Simulation summary

orthorhombic Hf1 N5 Nb2 Ta1 Zr1 (Imm2) by GGA-PBE → calculated Eg 0.0 eV